Computed values

clean surface of Al2O3 in the amorphous phase, Cl atom (bonded to Al of the surface) of reacted HCl (split into Cl (on Al) and H (on O)), coverage 0.90 × 10¹⁴ cm⁻²
functional: PBEsol ΔSCF on r2SCAN+rVV10 geometries
remark: its lab check passed, but had no case like this; one small patch, and a learned potential made the glass; other products may be lower
Cl 2p3/2 core ionization energy (relative to the vacuum level of the surface with no adsorbate, calibrated using one experimental peak): 204.40 eV

Si(100)-(2×1) slab with one NH2 at the same end of every dimer in a row and one H at the opposite end, Cl atom (bonded to Al; accepting an H bond from N) of intact adsorbed AlMe2Cl, coverage 0.85 × 10¹⁴ cm⁻²
functional: r2SCAN ΔSCF on r2SCAN+rVV10 geometries
remark: its lab check passed, but had no case like this
Cl 2p3/2 core ionization energy (relative to the vacuum level of the surface with no adsorbate, calibrated using one experimental peak): 202.75 eV

α-cristobalite SiO2(101) with 4.9 single silanols per nm², Cl atom (in Cl2HSi; bonded to Si; one of 2 alike) of the adsorbed product of the step O-H* + SiHCl3 → O-SiHCl2* + HCl, coverage 0.61 per nm²
functional: HSE06 ΔSCF on r2SCAN+rVV10 geometries
remark: its lab check passed, but had no case like this; the product may have lower forms
Cl 2p3/2 core ionization energy (relative to the vacuum level of the surface with no adsorbate, calibrated using one experimental peak): 206.47 eV

Mo(110) surface with a 1/2 ML (2×1) oxygen overlayer in threefold sites, Cl atom (bonded to 3 Mo of the surface) of the adsorbed product of the step TiCl4 → TiCl3* + Cl*, coverage 0.89 × 10¹⁴ cm⁻²
functional: r2SCAN ΔSCF on r2SCAN+rVV10 geometries
remark: its lab check passed, but had no case like this; the product may have lower forms
Cl 2p3/2 core-level binding energy relative to EF (calibrated against one experimental peak): 198.83 eV

hydroxylated monoclinic HfO2(-111), with 2.3 terminal OH and 2.3 bridging OH per nm², Cl atom (in Cl5Si2; bonded to Si; Cl-Si 2.04 Å; one of 2 alike) of reacted Si2Cl6 (split into Cl5Si2 (on Hf and O) and Cl (on Hf)), coverage 0.76 per nm²
functional: HSE06 ΔSCF on r2SCAN+rVV10 geometries
remark: its lab check passed, but had no case like this; other products may be lower
Cl 2p3/2 core ionization energy (relative to the vacuum level of the surface with no adsorbate, calibrated using one experimental peak): 204.60 eV

Ru(0001)-p(2×2)-O (θ = 1/4, hcp sites), Cl atom (bonded to 3 Ru of the surface) of reacted ClF3 (split into Cl (on Ru) and 3 × F (on Ru)), coverage 0.99 × 10¹⁴ cm⁻²
functional: PBEsol ΔSCF on r2SCAN+rVV10 geometries
remark: its lab check passed, but had no case like this; other products may be lower
Cl 2p3/2 core-level binding energy relative to EF (calibrated against one experimental peak): 198.70 eV

clean RuAl(110) surface, Cl atom (in AlCl2; bonded to Al, and to Ru of the surface) of reacted AlCl3 (split into AlCl2 (on Ru) and Cl (on Al and Ru)), coverage 1.00 × 10¹⁴ cm⁻²
functional: r2SCAN ΔSCF on r2SCAN+rVV10 geometries
remark: its lab check passed, but had no case like this; other products may be lower
Cl 2p3/2 core-level binding energy relative to EF (calibrated against one experimental peak): 198.69 eV

Ir(111), with a quarter layer of O in fcc hollows (2×2), Cl atom (in AlCl2; bonded to Al) of reacted AlMeCl2 (split into AlCl2 (on Ir and O) and CH3 (on O)), coverage 0.98 per nm²
functional: RPBE ΔSCF on r2SCAN+rVV10 geometries
remark: its lab check passed, but had no case like this; other products may be lower
Cl 2p3/2 core-level binding energy relative to EF (calibrated against one experimental peak): 198.35 eV